First-principles data

Formula	Symmetry	Case	Theory	Remark	Result
dissociation of adsorbed H2O into OH* and H* on Ru(10-15) bearing 1.2 2,3-dimethyl-1,3-butadiene per nm²	-	1.69 nm² cell, dmbd: 2,3-dimethylbutadiene	harmonic transition-state theory on rev-vdW-DF2	this method missed its lab check on clean surfaces' barriers	log10 of the forward rate constant in s⁻¹ at 200 °C 9.5; log10 of the forward rate constant in s⁻¹ at 300 °C 10.1; log10 of the forward rate constant in s⁻¹ at 400 °C 10.5; base-10 logarithm of the per-site reverse rate constant in s⁻¹ at 300 °C and unit coverages 1.3
cubic CTi	Fm-3m	Be diffusion via vacancies, substitutional on the C site, paired with V_C	RPBE on r2SCAN geometries	not checked against measurements	solute–vacancy binding energy (positive = attractive) 0.31 eV
a-InGaZnO (In:Ga:Zn = 1:4:1)	-	11 O atoms (those within 4 Å of the defect) at interstitial H (charge -1; as H on metal; nearest metals Zn at 1.7 Å, In at 1.8 Å, Ga at 2.8 Å, Ga at 2.9 Å and Ga at 3.4 Å)	DFT (r2SCAN)	not checked against measurements; a learned potential made the glass; usually not the lowest form at this charge; without the cell's charged background, about 0.2 eV higher per unit of positive charge	average initial-state O 1s BE shift vs. the same atoms in the defect-free cell -0.17 eV
corundum (Al2O3)	-	Sc atom occupying an Al lattice site, q = -1, 1 unpaired spin, defect density 1e20 cm⁻³, without phonon-carrier scattering	HSE06 (partly with r2SCAN force constants) + T-matrix and Boltzmann transport	the same calculation in r2SCAN missed its lab check on dopants that give free carriers; leaves out scattering by the defect's spin or reorientation	average defect scattering rate of 2 THz phonons from mass contrast alone 0.035 ns⁻¹; average defect scattering rate of 3 THz phonons from mass contrast alone 0.21 ns⁻¹; average defect scattering rate of 4 THz phonons from mass contrast alone 0.83 ns⁻¹; average defect scattering rate of 6 THz phonons from mass contrast alone 11 ns⁻¹; average defect scattering rate of 8 THz phonons from mass contrast alone 40 ns⁻¹; average defect scattering rate of 12 THz phonons from mass contrast alone 23 ns⁻¹
hydroxylated α-cristobalite SiO2(101) with 4.9 single silanols per nm²	-	reaction O-Sb(NMe2)2* + H2O → O-Sb(NMe2)(OH)* + HNMe2 (co-reactant's ligand exchange; following O-H* + Sb(NMe2)3 → O-Sb(NMe2)2* + HNMe2; the grafted Sb is bonded to one O of the surface), 1.63 nm² simulation cell	RPBE//r2SCAN+rVV10	r2SCAN+rVV10 missed its lab check on barriers; a higher saddle may lie on the way; other bonds change too; the saddle covers only a later part of the step; the saddle covers only part of the step	activation energy of the reverse reaction starting from the adsorbed products 0.45 eV
chlorine-doped 2H-WSe2 (P63/mmc) at a doping level of 3.2×10²⁰ atoms/cm³ (1% Se-site substitution)	-	bulk layered solid, periodic dopant array in the neutral charge state, lattice constrained to that of the undoped solid (r2SCAN+rVV10)	r2SCAN+rVV10	not checked against measurements	mean lattice strain Δa/a on cell relaxation -0.088 %; relative change in lattice parameter c on relaxing the cell -0.089 %; strain normal to the c axis if the cell were allowed to relax -0.087 %; dopant lattice expansion coefficient β = (Δa/a)/N -2.72 Å³; theoretical lattice-strain component of ΔE_g upon doping -0.003 eV
β-ZrF4(100) plus one ZrF4 formula unit	-	reaction Zr(dmae)3* + F* → ZrF(dmae)3(g) (dmae = 2-dimethylaminoethoxide) at the added Zr atom (originally bonded to 6 F), in-plane supercell area: 1.54 nm2	r2SCAN+rVV10	not checked against measurements	energy to desorb the etch product 4.05 eV
(001)-oriented silicon (2×1 surface, bare apart from the active site)	-	band of the Si-H stretch of SiH bonded to Ge and two Si (one mode per cell) at the reacting site after the step SiH2* → SiH* + H* (bridging neighbouring atoms of two dimers in one row (Ge and Ge)), slab model with a cell area of 2.4 nm²	r2SCAN+rVV10	not checked against measurements; the product may have lower forms	IR intensity per cell from the dynamic dipole normal to the surface 10 km/mol
amorphous InGaZnO4 surface with 6.9 OH groups per nm²	-	band of the bend of OH bonded to Ga (the higher in wavenumber of 2 such; one mode per cell) at the reacting site before the step O-GaMe2* + H2O → O-GaMe(OH)* + CH4 (earlier: GaMe3 binds at O-H and loses Me as CH4), slab model with a cell area of 1.2 nm²	r2SCAN+rVV10	not checked against measurements; one small patch, and a learned potential made the glass	IR intensity per cell from the dynamic dipole normal to the surface 17 km/mol
GaN	-	B atom occupying a Ga lattice site neighboring an O atom occupying a N lattice site, charge +1, Cs symmetry, local vibrational mode: the 2nd highest of 10	HSE06 at r2SCAN's lattice	-	ω_harm 930 cm-1
gaseous SbH2(NMe2)	-	name: (dimethylamido)dihydridoantimony	G0W0@ωB97X-D3(BJ)//ωB97X-D3(BJ)	not checked against measurements	binding energy of occupied level 8, counted from the highest, with levels of like energy grouped 15.5 eV; binding energy of occupied level 9, counted from the highest, with levels of like energy grouped 18.2 eV; binding energy of occupied level 10, counted from the highest, with levels of like energy grouped 20.4 eV; binding energy of occupied level 11, counted from the highest, with levels of like energy grouped 22.9 eV; binding energy of occupied level 12, counted from the highest, with levels of like energy grouped 27.5 eV
O on N's site with added H near the interface of Si3N4 on the polar faces of GaN	-	in the GaN, 1.4 Å away from interface 1 with Si3N4, gallium face (0001)	hybrid DFT (HSE06)	one site in one model; its depth differs with its charge; not checked against measurements	H binding energy (positive if bound) relative to interstitial H 4.9 Å into GaN, Fermi level at the GaN VBM 0.72 eV; E_b (positive = bound) vs. H_i at 4.9 Å depth in GaN, E_F = (E_V + E_C)/2 of GaN 0.72 eV
Rh(CH3)(PF3)2* → Rh(PF3)2* + CH3* on Rh(100)	-	-	optB88-vdW//rev-vdW-DF2	the same calculation in rev-vdW-DF2 missed its lab check; a bond is so stretched that an adsorbate may be little more than its pieces; the barrier may be far too high, as the path may not begin at the reactant's lowest pose	transition-state energy relative to the adsorbed reactant 0.34 eV
perovskite BaTiO3 supercell of 8 formula units with 2 Ti replaced by In and 1 O removed	-	relaxed to zero stress, lowest-energy configuration sampled, SG P1	r2SCAN+rVV10	not checked against measurements	average Ba bond length 2.859 Å; minimum bond length around Ba 2.737 Å; CN_eff(Ba) 11.2; maximum atomic displacement of Ba relative to its ideal position 0.16 Å; average In bond length 2.170 Å; minimum bond length around In 2.132 Å
vitreous ZrO2	-	one triplet O2 molecule, most favorable site in one cell, center to nearest glass atom 1.92 Å before insertion, shortest contact after insertion 2.37 Å for O–Zr	r2SCAN+rVV10	not checked against measurements; a learned potential made the glass; the search can miss sites where the gas takes an electron or reacts	energy of solution from the gas phase (negative if energetically favourable) 0.79 eV; zero-point energy correction to the solution energy 0.06 eV
ZrO2 (polar orthorhombic Pca2₁) doped with Ho on 6.25% of the cation sublattice and charge-balanced by vacancies on 1.56% of O sites	-	unstressed, disorder represented by a single Zr30Ho2O63 quasirandom cell	DFT-LDA	not checked against measurements	B_H 220 GPa; isotropic aggregate shear modulus, (G_V + G_R)/2 100 GPa
vitreous HfAl2O5	-	reaction Hf-O + H2 → Hf-H + H-O of one molecule with one Hf-O bond, one Hf–O bond (2.09 Å, chosen for a low saddle-point energy), Hf under attack 6-fold coordinated by O, leaving O shared by 2 Al and 1 Hf at 99° and 111° to the bond	PBE0-D3(BJ) on r2SCAN+rVV10 geometries	not checked against measurements; a learned potential made the glass; the search is unsure in glasses with a metal	pre-reactive complex energy relative to the separated reactants (free molecule and empty glass) 0.65 eV
aqueous complexation reaction [Cu(C2H8N2)2(H2O)]2+ + C2H8N2 = [Cu(C2H8N2)3]2+ + H2O	-	ligand, in any protonation state: ethylenediamine	PBE0-D3(BJ)/SMD//B3LYP-D4 with 12 explicit outer waters	the same calculation in ωB97M-V/SMD missed its lab check; the method's mean absolute error on like measurements is 3.3 log units; a structure keeps a stray imaginary mode	log K for binding at 25 °C -0.4
interstitial Rh in amorphous In2O3	-	net charge -1, mean of per-cell minimum-energy sites	DFT (r2SCAN)	this method missed its lab check; a learned potential made the glass	d_NN of Rh 2.05 Å
CaF2(111) facet	-	reaction Ca(HCOO)2* → Ca vacancy + Ca(HCOO)2(g) at a top Ca atom (originally bonded to 7 F), in-plane supercell area: 1.52 nm2	rev-vdW-DF2//r2SCAN+rVV10	not checked against measurements	energy to desorb the etch product 4.89 eV
a Si dangling bond (backed by two Si and one O) with added H near the interface of Al-doped HfO2/SiO2 on Si(001)	-	0.5 Å into the Si from interface 4, the lower (001) face of Si against SiO2	hybrid DFT (HSE06)	one site in one model; a lower structure may be missing; this method missed its lab check	hydrogen binding energy (positive when bound, relative to the free atom) for a charge-conserving reaction at q = 0 3.65 eV; hydrogen binding energy referenced to the free atom for a Fermi level at the silicon valence band edge (positive when bound) 3.37 eV; binding energy referenced to a single H atom in vacuum (Fermi level midway between the Si VBM and CBM, positive for exothermic binding) 3.65 eV; BE relative to gas-phase atomic H (E_C − E_F = 0 in Si, positive = favorable binding) 3.65 eV
amorphous HfO2 bearing 6.7 fluorine atoms per square nanometer	-	Cl atom (bonded to Si, and to Hf of the surface) of intact adsorbed SiMe3Cl, at a coverage of 0.84/nm²	PBEsol ΔSCF on r2SCAN+rVV10 geometries	its lab check passed, but had no case like this; one small patch, and a learned potential made the glass; the surface is metastable, as it has a lower form	Cl 2p3/2 core ionization energy (relative to the vacuum level of the surface with no adsorbate, calibrated using one experimental peak) 205.68 eV
one tungsten atom adsorbed on a 1T-phase HfSe2 monolayer	-	-	r2SCAN+rVV10	-	nearest Se neighbor distance in the transition-state geometry of the most favorable hop 2.41 Å; adatom z coordinate at the saddle point of the easiest hop, with the clean surface's topmost atom at z = 0 0.58 Å; Bader charge at the saddle point of the lowest-barrier hop 0.60 e; adatom local spin magnetic moment, magnitude, by Hirshfeld analysis at the saddle of the minimum-barrier hop 0.00 Bohr magnetons
amorphous Ga-Zn-O with Ga:Zn = 1:2	-	O atom (of a hydroxyl; neighbours Ga at 1.89 Å (which has 4 O), Zn at 2.03 Å (4 O); H at 0.969 Å; 0.97 Å from the defect) at interstitial H (charge -1; as a hydroxyl; nearest metals Ga at 2.5 Å, Zn at 2.6 Å, Ga at 2.7 Å, Zn at 2.7 Å and Zn at 2.7 Å)	HSE06 on r2SCAN geometries	such values missed their lab check; a learned potential made the glass; metals trap two of the electrons, and in HSE06 such forms are almost never as stable as charge +1; the sign means little, as η is near 1	C_Q(¹⁷O) -6.61 MHz; asymmetry parameter η of the electric field gradient tensor 0.94
otherwise clean pseudomorphic Si0.5Ge0.5(001)-2×1 on Si (−2.0% in-plane strain)	-	reaction SH* → S* + H* (decomposition of an adsorbed fragment; the group's H moves to a surface Si atom that is two bonds from its site) at the two atoms of one dimer (Si-SH and Si-H), 2.36 nm² simulation cell	transition-state theory on HSE06-D3(BJ)//r2SCAN+rVV10	r2SCAN+rVV10 missed its lab check on barriers; one random arrangement of the alloy; the reference surface relaxed to a lower form	log10 of k in 1/s for the activated step at a temperature of 400 °C 6.8; log10 of k in 1/s for the activated step at a temperature of 600 °C 8.1; log10 of k in 1/s for the activated step at a temperature of 800 °C 8.9; log10 of k in 1/s for the activated step at a temperature of 1000 °C 9.5
single Cl adatom on bare CoSi2(111), ending in a Si-Co-Si trilayer	-	-	transition-state theory on r2SCAN+rVV10	this method missed its lab check on barriers	single-path hopping rate in the most favorable direction at 25 °C 5.3e+07 s⁻¹; single-path hopping rate in the most favorable direction at 100 °C 5.4e+08 s⁻¹; single-path hopping rate in the most favorable direction at 250 °C 7.7e+09 s⁻¹; single-path hopping rate in the most favorable direction at 400 °C 3.4e+10 s⁻¹
bare β-Ga2O3(010)	-	surface O atom (bonded to 2 Ga, and to C of the adsorbate; 0.1 Å above the adsorbate-free surface's top heavy atom) beside intact adsorbed Mo(CO)6, coverage 0.73 per nm²	r2SCAN on r2SCAN+rVV10 geometries	the surface is metastable, as it has a lower form	Bader atomic charge q(O) in the electronic ground state -1.22 e; q_Bader(O) with the core hole (hole charge included) -0.76 e
bulk diffusion of B in W	-	-	DFT (r2SCAN)	this method missed its lab check	energy penalty for substitutional occupancy by B relative to its most stable state there 0.60 eV; energy of interstitial B above the most favourable B configuration there 0.00 eV
vitreous Hf2Si2O5N2	-	reaction Si-O + H2 → Si-H + H-O of one molecule with one Si-O bond, single site chosen for low TS energy: bond length 1.64 Å, attacked Si bound to 3 O and 1 N, leaving O bound to 1 Si and 2 Hf at 90° and 138° to the reacting bond	r2SCAN on r2SCAN+rVV10 geometries	not checked against measurements; a learned potential made the glass; the search is unsure in glasses with a metal	pre-reactive complex energy relative to the separated reactants (free molecule and empty glass) 0.12 eV
SiHCl3(ads) → SiHCl2(ads) + Cl(ads) on TaSi2(10-12) (Si termination, Br precoverage 7.9 nm⁻²)	-	periodic surface cell of 1.53 square nanometres	RPBE//rev-vdW-DF2	the surface itself rearranges; the layer has a lower arrangement that the search missed; the layer rearranges into a higher form than its reference, and a lower one may exist; may include a further rebuilding of the surface; only an estimate, as no saddle converged; the reactant is unbound in this method, so this means little	transition-state energy relative to the adsorbed reactant 3.58 eV
AsGa	-	N atom occupying an As lattice site neighboring a Sn atom occupying a Ga lattice site, most stable geometry for each charge state	DD-r2SCAN	-	relaxation volume for q = -1, E_F at the VBM -9.6 Å³; relaxation volume of the defect with charge -1, electron chemical potential at the CBM -27.8 Å³; change in formation energy per unit tensile biaxial strain in the (001) plane for charge state -1 with the Fermi level at the valence band maximum 51 meV/%; strain derivative of the defect formation energy for uniaxial stress along [110] (tensile strain positive), charge state -1, E_F at the VBM, minimum over defect orientations -32 meV/%; maximum strain derivative of the defect formation energy over orientations, uniaxial tension along [110], charge state -1, Fermi level at the VBM 82 meV/%
F adatom layer on the (100) face of iridium	-	periodic surface cell of 1.19 square nanometres	rev-vdW-DF2	-	WF at 7.6 per nm² 6.73 eV; mean atoms-in-molecules (Bader) net charge per adsorbate at 7.6 per square nanometre -0.55 e; WF at 10.1 per nm² 6.86 eV; mean atoms-in-molecules (Bader) net charge per adsorbate at 10.1 per square nanometre -0.54 e; WF at 13.4 per nm² 7.93 eV; mean atoms-in-molecules (Bader) net charge per adsorbate at 13.4 per square nanometre -0.49 e